Compound  Symmetry  Functional  Volume [Å³ per atom]
Hf₃Zr₃Fe₈In₂  Cm  PET-OMat-S (machine-learned potential)  15.4
Ta5WMo6  Immm  r²SCAN  16.5
SrNi₂Ga₂  I4/mmm  SevenNet-0 (machine-learned potential)  18.8
SrCuMnTe₃  P2₁/m  MACE-MPA-0 (machine-learned potential)  28.1
PdAgZn₂  P4/mmm  PBEsol  14.5
Nb4W3Mo2  P-3m1  SevenNet-l3i5 (machine-learned potential)  16.9
VMo  Pmmn  r²SCAN  14.4
Cd₄Ge₄As₇P  R3m  PET-OMAD-S (machine-learned potential)  25.3